{"formula": "tetragonal Pd3Cu2 intermetallic", "sg": "P4/mmm, #123", "case": "(101) surface, film 10.8 angstroms in thickness", "xc": "EAM (force field)", "surface energy [J m-2]": 1.76}
{"formula": "monoclinic cobalt ruthenium phosphide CoRuP2", "sg": "P21/m, #11", "case": "(001) surface, film 5.8 angstroms in thickness", "xc": "optPBE-vdW", "remark": "doubtful: it includes the strain energy of another functional's geometry", "surface energy [J m-2]": 1.71}
{"formula": "cubic francium potassium yttrium bromide Fr2KYBr6", "sg": "Fm-3m, #225", "xc": "PET-MAD-S 1.6+D3(BJ) (machine-learned potential)", "remark": "without LO-TO splitting", "highest-frequency Γ mode without LO–TO splitting [cm^-1]": 197}
{"formula": "monoclinic IrAg2Zn5 intermetallic", "sg": "C2/m, #12", "case": "Zn_Ir^× center, 32-atom host supercell", "xc": "r2SCAN+SOC", "DOS within ~0.4 eV of E_F [states/eV per atom]": 0.283}
{"formula": "trigonal Sc3Ir2Co intermetallic", "sg": "P-3m1, #164", "case": "Zr_Sc center (next to 1 Co and 7 Ir), dopant: Zr, 16.7%", "xc": "PBEsol", "unit-cell parameter a [angstrom]": 4.499, "cell parameter along the c axis [angstrom]": 10.98, "average distance from the impurity site to the 8 nearest atoms [angstrom]": 2.747, "per-atom volume change ΔV/V_0 [%]": 1.877}
{"formula": "monoclinic Mg6Pd5Sn intermetallic", "sg": "C2/m, #12", "case": "N_i^× center, 24-atom host supercell", "xc": "LDA", "DOS within ~0.4 eV of E_F [states/eV per atom]": 0.316}
{"formula": "tetragonal TiPd intermetallic", "sg": "P4/mmm, #123", "xc": "rev-vdW-DF2", "DOS within ~0.2 eV of E_F [states/eV per atom]": 1.168, "average Fermi velocity [10⁵ m/s]": 3.742}
{"formula": "WSTe", "sg": "R3m", "case": "sheet, 1 layer", "xc": "r2SCAN+rVV10+SOC", "energy of cleavage [J m-2]": 0.36}
{"formula": "NiS2", "case": "Pt substituting for Ni in a sheet, 1 in 8", "xc": "LDA", "electron affinity χ [eV]": 4.81}
{"formula": "ZnGeN2", "sg": "R3m", "case": "(11-20) surface, 6.4 Å film", "xc": "r2SCAN", "surface energy [J m-2]": 1.34}
{"formula": "tetragonal Pd2AgSn intermetallic", "sg": "P4/mmm, #123", "case": "Pd_i^× center, 32-atom supercell, referenced to the pure elements", "xc": "PET-MAD-S 1.6 (machine-learned potential)", "E_f [eV]": 2.41}
{"formula": "cubic FeCoPt6 intermetallic", "sg": "Fm-3m, #225", "xc": "MACE-MPA-0 (machine-learned potential)", "compression modulus [GPa]": 249}